With PBEsol, we obtain for indium-doped HfO₂, monoclinic P21/c polymorph, 18.8% cation-site substitution, 4.69% of O sites vacant as compensation (stress-free, one quasi-random Hf26In6O61 cell) (remark: not checked against measurements) a ΔE relative to the polar Pca2_1 phase of -49.8 meV per formula unit.

With harmonic transition-state theory on rev-vdW-DF2, we obtain for the TiI₄* + AlI₃* → AlI₄* + TiI₃* step on the (110) surface of Al₃Ti with Al termination (remark: this method missed its lab check on barriers; a pose with a barely broken bond is lower; the program warned about an electronic state; close to its periodic image, so may depend on the cell's size; only an estimate, as no saddle converged; further bonds break past the saddle) a log10 of the reverse rate constant in s⁻¹ at 300 °C, per site at unit coverages of 7.9.

With transition-state theory on optB88-vdW//r²SCAN+rVV10, we obtain for the reaction HfCl4 → HfCl3* + Cl* at a full inhibitor layer of 1,2,4-triazole (bound by triazole → C2H3N3*; 3.8 per nm²) on pristine Ru(0001) (1.57 nm² cell, gas at 10 Pa) (remark: not checked against measurements; an unconfirmed saddle; the inhibitors move aside, over an unknown barrier; with estimated vibrations) an Arrhenius activation energy for reaction from the adsorbed state (250 °C) of 0.83 eV, a base-10 logarithm of the unimolecular rate constant from the adsorbed state in s⁻¹ at 250 °C of 5.1, a log10 of the reverse rate constant in s⁻¹ at 250 °C of 7.7 and a log10 of the site-normalised forward rate (s⁻¹) at 250 °C, reverse step neglected of 4.1.

With r²SCAN+rVV10, we obtain for the ligand transfer O* + NbCl5 → O-NbCl4* + Cl*, which hands Cl to a top Si atom (originally bonded to 4 O) on amorphous SiO2 with 1.4 free OH per nm² (1.45 nm² cell) (remark: not checked against measurements; one patch of a glass that a learned potential made; the site is in a strained three-membered ring; the surface is metastable, as it has a lower form) an adsorption energy of the unreacted molecule (negative = exothermic) of -0.98 eV and a reaction energy relative to the separated reactants of -1.74 eV.

With RPBE//rev-vdW-DF2, we obtain for the Al-terminated γ-TiAl(110) surface reaction TiBr₄* + Al(CH₃CH(CH₂)CH₃)3* → TiBr₃* + Al(CH₃CH(CH₂)CH₃)3Br* (remark: may include the slab's own magnetism; the saddle is only one stage's, and another may be higher; DFT didn't follow the whole path) an activation energy relative to the separately adsorbed reactants of 0.36 eV.

Calculations on carbon on an aluminum site at an antiphase domain boundary lying on (110) in AlAs (aluminum arsenide) (space group F-43m) (after sliding sideways from the ideal structure, charge +1) with r2SCAN (remark: not checked against measurements; the reference site may not be converged) yield an E_seg at the site nearest the fault plane, negative for binding of -1.666 eV.

Calculations on H interstitial in amorphous Ga-Zn-O (Ga:Zn = 1:5) (charge -1, as a hydroxyl whose O is bonded to Zn at 2.04 Å, Zn at 2.12 Å, Zn at 2.34 Å, with the next O 1.65 Å from H) with r2SCAN (remark: a learned potential made the glass; this method's wavenumbers just missed their lab check) yield an O-H stretching mode frequency (harmonic) of 3099 cm^-1, an O–H bond length of 0.995 Å and a H Bader charge of 0.60 e.

With r²SCAN+rVV10, we obtain for 1T-ZrS₂ monolayer, free-standing, with adjacent upper-face and lower-face S vacancies at minimum separation and one Pb atom (remark: this method missed its lab check; the empty opening is metastable) a binding energy at the global-minimum site with respect to the free atom, positive if bound of 2.79 eV, an E_f at the lowest-energy site (μ_Pb = bulk Pb) of 0.32 eV and a lowest-energy-site energy with respect to an adatom on the pristine monolayer of -0.46 eV.

Calculations on an adsorbed Ta3 cluster on the basal plane of monolayer 1T-HfS₂ (unreacted with the surface) with r²SCAN+rVV10 (remark: this method missed its lab check; a much lower form may have been missed; rests on an intact structure that is metastable against reacting with the surface) yield an energy of the heaped or upright form less the flat-lying form of 0.26 eV.

With rev-vdW-DF2//r²SCAN+rVV10, we obtain for the reaction O-[C3H9Si]* + Zr(NMe2)4 → O-Zr(NMe2)3* + [C3H9Si]NMe2 (Zr(NMe2)4 = tetrakis(dimethylamido)zirconium) at a full inhibitor layer of (dimethylamino)trimethylsilane (bound by SiMe3(NMe2) + H* → SiC3H9* + C2H7N; 3.0 per nm²) on hydroxylated m-ZrO₂(-111), bridging OH coverage 4.5 nm⁻² (1.33 nm² cell) (remark: not checked against measurements) a reaction energy with the products still adsorbed, referenced to the separated reactants of 2.15 eV and a ΔE_rxn (separated reactants → separated products) of 0.04 eV.

With optB88-vdW//rev-vdW-DF2, we obtain for Br loss from SiBrCH₃* to give SiCH₃* and Br* on the Si-terminated (210) facet of TiSi (axis convention b < c < a) (remark: the same calculation in rev-vdW-DF2 missed its lab check) an ETS − EIS, with the adsorbed reactant as initial state of 0.18 eV.

Calculations on the reaction Br(g) → Br(surface) on clean Cu(100) surface after uptake of 11.8 Br atoms/nm² (1.01 nm² cell) with RPBE//r²SCAN+rVV10 (remark: r2SCAN+rVV10 missed its lab check; a rebuilt layer, which a real surface needn't reach) yield a mean differential reaction energy over the range from zero to this coverage of -2.07 eV.

Calculations on the etch step (*Ge)GeI3 → *GeI + GeI2(g) (GeI2 leaving) on H-terminated Ge(111) (one H per surface Ge atom) (1.25 nm² cell) with HSE06-D3(BJ)//r²SCAN+rVV10 (remark: its k-points omit Γ, so the gap may be too wide) yield a theoretical electronic band gap of the thin slab prior to the step, with surface states included of 1.57 eV, a highest occupied orbital energy of the initial slab on the absolute vacuum scale of -5.37 eV, a vacuum-aligned LUMO level of the starting slab of -3.80 eV, a theoretical band gap Eg of the thin slab after reaction (surface states included, any gas-phase product removed) of 1.82 eV, a highest occupied energy level of the slab relative to vacuum after the reaction step and removal of any gaseous product of -5.12 eV and an E_LUMO − E_vac of the slab (after the step, any gaseous product desorbed) of -3.31 eV.

With RPBE//rev-vdW-DF2, we obtain for I adatom on the Si-terminated (111) surface of NiSi₂ (remark: the same calculation in rev-vdW-DF2 missed its lab check on binding energies) a ΔG_ads (harmonic approximation, 200 °C, 10 Pa) of -1.08 eV, a ΔG_ads (harmonic approximation, 300 °C, 10 Pa) of -0.88 eV and a ΔG_ads (harmonic approximation, 400 °C, 10 Pa) of -0.67 eV.

Calculations on the initial uptake of BCl3 with no inhibitor on clean p(2×2)-reconstructed Si(100) surface with asymmetric dimers compared with amorphous Al₂O₃ bearing 7.2 OH groups per nm² (precursor at 10 Pa) with transition-state theory on rev-vdW-DF2//r²SCAN+rVV10 (no better than guessing on published processes) (remark: this method missed its lab check on sticking probabilities; first steps on ideal surfaces, not a film's selectivity; one patch of a glass that a learned potential made; the limits are for a further step that takes 1 s or no time; the slab has a lower form; this approach missed its lab check on selectivity; uptake on bare Si may be too high) yield a lower bound for the base-10 logarithm of the ratio of uptake rates on clean, unterminated Si versus Al₂O₃ at 500 °C of -2.7, a lower bound for the base-10 logarithm of the ratio of uptake rates on clean, unterminated Si versus Al₂O₃ at 600 °C of -4.1, a log10 uptake rate ratio (bare Si/Al₂O₃, 500 °C, upper bound) of 0.0 and a log10 uptake rate ratio (bare Si/Al₂O₃, 600 °C, upper bound) of 0.1.

With ωB97X-D3(BJ), we obtain for gaseous AlH2(PH3)⁺ (singlet, cation of: dihydrido(phosphine)aluminium) a Hirshfeld partial charge on aluminum of 0.68 e, a Hirshfeld charge q per single-atom H ligand on the central Al of -0.10 e and a Hirshfeld charge of the phosphine ligand of 0.52 e.

Calculations on Si(CH₃)₃(OSiF₃) + HF → Si(OH)(CH₃)₃ + SiF₄ (in water) (undissociated molecules at 1 mol/L in pure water, no explicit solvent) with LC-ωPBE-D3(BJ)/SMD//B3LYP-D4 (remark: checked against only a few measurements; the continuum hydrates HF too weakly) yield a Gibbs free energy of reaction at 25 °C of 5.7 kJ mol⁻¹.

Calculations on an N atom (bonded to N and O) of gaseous nitrous oxide (N2O) (isolated molecule) with HSE06 ΔSCF on r²SCAN+rVV10 geometries yield a N 1s CEBE (vs. vacuum, calibrated to one measured line) of 412.86 eV and a shift in N 1s core ionisation energy relative to nitrogen attached to 3 H in NH₃ gas of 7.34 eV.

With PBE0-D3(BJ)/SMD//B3LYP-D4, we obtain for the aqueous cleavage of the Si-N bond of Si(SiH3)(NH2)2-NHSiH3 (a cluster model of silicon-rich nitride) by water (helped by H3PO4) (3 further explicit waters, etchant at 1 mol/L, associative path) (remark: this method missed its lab check) a ΔG(INT3, adduct) vs. separated reactants at 25 °C of -24.6 kJ mol⁻¹, a ΔG(INT4) vs. separated reactants (adduct, 25 °C) of -33.6 kJ mol⁻¹, a free energy of TS5 (Si-N bond breaking) at 25 °C with respect to the separated reactants of -28.0 kJ mol⁻¹ and a ΔGPC relative to isolated reactants (T = 25 °C) of -82.4 kJ mol⁻¹.

Calculations on the deformation-type intrinsic stacking fault (I2) on (0001) in BeO (beryllium oxide) (space group P6₃mc) with LDA on r²SCAN geometries yield an electron potential energy discontinuity at the fault, positive if higher on the cation-face side of -0.268 eV.

With harmonic transition-state theory on rev-vdW-DF2, we obtain for the reaction MoI4* + H* → MoI3* + HI* on Si-terminated tetragonal MoSi2(112) (remark: this method missed its lab check on barriers; close to its periodic image, so may depend on the cell's size; further bonds break past the saddle) a log10 of the forward rate constant in s⁻¹ at 200 °C, per site at unit coverages of -4.1, a log10 of the forward rate constant in s⁻¹ at 300 °C, per site at unit coverages of -1.1, a log10 of the forward rate constant in s⁻¹ at 400 °C, per site at unit coverages of 1.0 and a log10 of the reverse rate constant in s⁻¹ at 300 °C, per site at unit coverages of -3.3.

Calculations on an O atom (bonded to 4 Zn; 2.93 Å from the defect) at an O vacancy holding one H (charge -1; as H on metal; the missing O was bonded to 1 Ga and 2 Zn; nearest metals Ga at 1.5 Å, Zn at 1.7 Å, Zn at 1.8 Å, Zn at 2.7 Å and Ga at 3.3 Å) in amorphous indium gallium zinc oxide with an atomic ratio of In:Ga:Zn = 1:3:6 with r2SCAN (remark: such values missed their lab check; a learned potential made the glass; metals trap two of the electrons, and in HSE06 such forms are almost never as stable as charge +1) yield a nuclear quadrupole coupling constant C_Q of ¹⁷O of 2.37 MHz and a quadrupolar asymmetry parameter ηQ of 0.70.

With r²SCAN+rVV10, we obtain for Al-doped antipolar o-ZrO₂ (Pbca), Al on 6.25% of cation sites, 1.56% compensating and 3.12% uncompensated V_O as fractions of O sites (stress-free, one quasi-random Zr30Al2O61 cell) (remark: not checked against measurements) a theoretical band gap Eg (counting any defect levels) of 1.42 eV.

Calculations on Ni_5 supported on CH₃-passivated Si(111), every top-layer Si atom capped by a single CH₃ (lowest heaped or upright form) with r²SCAN+rVV10 (remark: may include a change of the surface itself; an atom lies within the surface) yield a minimum Ni–Ni distance within the cluster of 2.28 Å, a distance to the nearest surface H atom of 1.67 Å, a net spin magnetisation of the cluster by Hirshfeld partitioning of 0.0 Bohr magnetons and a metal–support adhesion energy of the whole cluster, with the free cluster held in its adsorbed shape (positive if bound) of 11.40 eV.